Simulation summary

monoclinic zirconia (P21/c, #14), complex of substitutional Ga on the Zr site and substitutional Ga on the Zr site, charge -1, spin 1/2, about C1 symmetry, nucleus: Zr with 7 O at 2.03 to 2.29 Å, 2.2 Å from the atom with the most spin by HSE (remark: this charge is never the stable one; the isotropic part is numerically unsure by about 3 MHz; the isotropic part lacks core polarization) => isotropic ⁹¹Zr hyperfine coupling a 2.51 MHz